With r2SCAN+rVV10, we obtain for RbK2AlAs2 (rubidium potassium aluminum arsenide) (Ibam) a first-neighbor distance r(Al–As) of 2.54 Å, a first-neighbor distance r(K–As) of 3.24 Å and a distance between nearest rubidium atoms of 3.32 Å.
With DFT-r2SCAN, we obtain for PRhSe (Pbca) an energy separation between the two highest valence bands of 0.05 eV.
With r2SCAN+rVV10 shifted to the HSE06 gap, we obtain for K2CuNbS4 (Fddd) a n∞ of 2.22, an electronic contribution to the dielectric constant of 4.94, a refractive index at 589 nm of 2.37, a long-wavelength Δn of 0.232, a 589 nm birefringence of 0.292 and a Vd of 10.
Calculations on Ba12RhAu5 (C2/m) with r2SCAN+rVV10 yield a DOS at the Fermi level of 0.76 per eV per atom.